First-principles data

1. TlNO3 (R3m): TASK (remark: doubtful) m<sub>h</sub>* (harmonic average over directions) 3.989 m₀
2. CuGaAl<sub>2</sub> (Cmcm): SevenNet-l3i5 (machine-learned potential) bulk modulus 76 GPa
3. Mg<sub>5</sub>STe<sub>4</sub> (I-4m2): DFT (LDA) m<sub>e</sub>* 0.21 m₀
4. Ta<sub>2</sub>NbAsP<sub>2</sub> (Amm2): DFT-r2SCAN longest P–neighbour distance in the first coordination sphere 2.547 Å
5. BaAu<sub>2</sub>Ga (R-3m): MS-B86bl enthalpy of formation -0.61 eV per atom
6. TaNbBi<sub>2</sub> (Pmm2), +2% biaxial (010) strain at constant perpendicular cell length: DFT-r2SCAN strain energy per atom 13.23 meV/atom, mean biaxial stress (tension positive) 4.372 GPa
7. Ni5Ge (P2/m): DFT-PBEsol V/N 10.7 A^3/atom
8. hcp Fe (P63/mmc), +0.75% shear strain between [0001] and [1-100]: DFT-r2SCAN lowest zone-center optical phonon frequency (negative if imaginary) 244.3 cm^-1